First-principles data

HSE06 run on Mg4LaZn3 in P4/mmm finished: electronic density of states near the Fermi level (within about 0.2 eV) = 0.560 states/eV per atom
PBEsol run on SrZnOTe in P63mc (remark: doubtful: two programs disagree under PBEsol) finished: birefringence (n_e − n_o) = -0.361